DFT results

Q: What does GGA-PBEsol give for the band of the Si-O stretch of OH bonded to Si (mixed with the motion of the slab's own bonds; the higher in wavenumber of 2 such; one mode per cell) at the reacting site before the step O-HfCl3* + O → O-HfOCl2* + Cl (earlier: HfCl4 binds at O-H and loses Cl as HCl) on α-cristobalite SiO2(101) with 4.9 single silanols per nm² (1.6 nm² cell)?
A: The mean length of the stretching bonds is 1.620 Å.

Q: What does GGA-PBEsol give for the band of the As-H stretch of AsH2 bonded to Si (the lower in wavenumber of 2 such; one mode per cell) at the reacting site after the step AsH3(g) → AsH2* + H* (at the two atoms of one dimer (bare Si and bare C)) on clean Si(001)-(2×1) surface (2.4 nm² cell) (remark: the product may have lower forms)?
A: The mean length of the stretching bonds is 1.540 Å.

Q: What does GGA-PBEsol give for the band of the C-H stretch of CH3 bonded to N (the 3rd highest in wavenumber of 4 such; one mode per cell) at the reacting site after the step Hf(NMe2)4 → Hf(NMe2)3* + NMe2* on (2×2)-O/Ru(0001), 0.25 ML in hcp hollow sites (1.0 nm² cell) (remark: the product may have lower forms)?
A: The mean length of the stretching bonds is 1.123 Å.

Q: What does r2SCAN+rVV10 give for the band of the C-H stretch of CH3 bonded to N (one mode per cell) at the reacting site after the step N-Hf(NH2)(NEtMe)2* + NH3 → N-Hf(NH2)2(NEtMe)* + HNEtMe (earlier: Hf(NEtMe)4 binds at N-H and loses NEtMe as HNEtMe, then NH3 replaces the grafted group's NEtMe with NH2, releasing HNEtMe) on β-Si3N4(0001) with NH2 and NH coverages of 6.0 and 6.0 nm⁻² (1.5 nm² cell) (remark: the product may have lower forms)?
A: The mean length of the stretching bonds is 1.102 Å and the Cartesian force constant between the bond's two atoms (along the bond) is 27.1 eV/Å².

Q: What does GGA-PBEsol give for the band of the Hf-O stretch of OH bonded to Hf (2 modes per cell) on amorphous HfO2 with 6.7 OH per nm² (1.2 nm² cell) (remark: one small patch, and a learned potential made the glass)?
A: The mean length of the stretching bonds is 2.017 Å.

Q: What does rev-vdW-DF2 give for the band of the O-H stretch of hydrogen-bonded OH bonded to In and Zn (mixed with the O-H stretch of hydrogen-bonded OH bonded to two Zn; one mode per cell) at the reacting site before the step O-H* + O-SiH2(NEt2)* → (O)2SiH2* + HNEt2 (earlier: SiH2(NEt2)2 binds at O-H and loses NEt2 as HNEt2) on a-InGaZnO4 (6.9 OH/nm²) (1.2 nm² cell) (remark: one small patch, and a learned potential made the glass)?
A: The mean length of the stretching bonds is 0.984 Å.